Computed values

With HISS, we obtain for the complex formed by an As substitutional and a Bi substitutional in germanium (total magnetic moment 0 μB for q = +2 and 1 μB for q = +1) (remark: one charge is never the lowest (negative U); the pair isn't bound at some charges; this method missed its lab check) a trap level Et − Ev (+/2+) of 0.61 eV and a trap depth Ec − Et (+/2+) of 0.46 eV.

Calculations on an F atom (in C4F5; bonded to C; F-C 1.37 Å; one of 3 alike) of reacted hexafluorobutadiene (split into C4F5 (on N) and F (on Si)) on amorphous Si3N4 with 4.3 NH2 and 4.3 NH per nm² (coverage 0.86 per nm²) with r2SCAN ΔSCF on r2SCAN+rVV10 geometries (remark: not checked against measurements; one small patch, and a learned potential made the glass; the surface is metastable, as it has a lower form; other products may be lower; less sure, as electrons probably drifted into a level that the hole pulls down) yield a core-level F 1s binding-energy shift (relative to F bonded to C in gaseous C4F6, a weighted mean over 6 such atoms) of -3.10 eV and a final-state (screening) part of the F 1s shift (relative to F bonded to C in gaseous C4F6, a weighted mean over 6 such atoms) of -1.38 eV.

Calculations on a Pt-on-Si substitution in orthorhombic silicon carbodiimide nitride (Aea2) with r2SCAN with HSE06 band edges yield an E_ZPL (electron capture, initial charge 0) of 3.45 eV, a lattice reorganization energy λ (e⁻ capture, initial q = 0) of 0.68 eV, an avg. phonon energy (e⁻ capture at q = 0) of 103 meV, a lower-bound Huang-Rhys factor for capture of an electron by the defect with charge 0 of 6.6, a classical electron capture barrier for charge state 0 of 2.81 eV and a PL band width W(300 K) for electron capture by the 0 state of 0.63 eV.

With HSE06-D3(BJ)//r2SCAN+rVV10 with a ωB97M-V cluster correction, we obtain for the etch step (*Si)3Si(CH3) + HF(g) → (*Si)2SiF(CH3) + *SiH (HF breaking the Si-Si back bond) on slab of Si(111) whose top-layer atoms are each capped with one H (1.15 nm² supercell) (remark: not checked against measurements) a reactant adsorption energy (negative if bound) of -0.13 eV and an E(product) − E(separated reactants) of -0.23 eV.